DFT results

Calculations on HfTa<sub>2</sub>Nb (F-43m) with r2SCAN yield a net magnetic moment μ of 0.00 Bohr magnetons per atom. With r2SCAN, we obtain for Pt<sub>3</sub>Al<sub>5</sub>Ge (P3m1) a net magnetic moment μ of 0.00 Bohr magnetons per atom. With r2SCAN, we obtain for CeHf7O16 (P2) a net magnetic moment μ of 0.00 Bohr magnetons per atom. With r2SCAN+rVV10, we obtain for LaBe<sub>2</sub>N<sub>2</sub> (I4/mcm) a net magnetic moment μ of 0.00 Bohr magnetons per atom. Calculations on SiOS (P2<sub>1</sub>2<sub>1</sub>2<sub>1</sub>) with r2SCAN+D4 yield a net magnetic moment μ of 0.00 Bohr magnetons per atom. With r2SCAN, we obtain for Zr<sub>3</sub>BSe<sub>2</sub> (P6<sub>3</sub>/mmc) a net magnetic moment μ of 0.00 Bohr magnetons per atom. Calculations on α-SnSe with r2SCAN+rVV10 yield a net magnetic moment μ of 0.00 Bohr magnetons per atom. With r2SCAN+rVV10, we obtain for Ba<sub>4</sub>In<sub>2</sub>Te<sub>2</sub>Se<sub>5</sub> (P4/mbm) a net magnetic moment μ of 0.00 Bohr magnetons per atom. Calculations on Cd<sub>4</sub>ZnGe<sub>2</sub>Te<sub>7</sub> (P3m1) with r2SCAN yield a net magnetic moment μ of 0.00 Bohr magnetons per atom. With PBEsol, we obtain for Zr<sub>2</sub>B<sub>2</sub>C (P6<sub>3</sub>/mmc) a net magnetic moment μ of 0.00 Bohr magnetons per atom. With r2SCAN+rVV10, we obtain for Cu<sub>2</sub>GeTe<sub>3</sub> (Pm) a net magnetic moment μ of 0.00 Bohr magnetons per atom. With rev-vdW-DF2, we obtain for CsAuBr3 (#221) a net magnetic moment μ of 0.00 Bohr magnetons per atom.